Within r²SCAN, SnAuSc₂ (No. 139) is found to have a bulk resistivity times mean free path along the axis where the product is largest of 19.4 ×10⁻¹⁶ Ω m².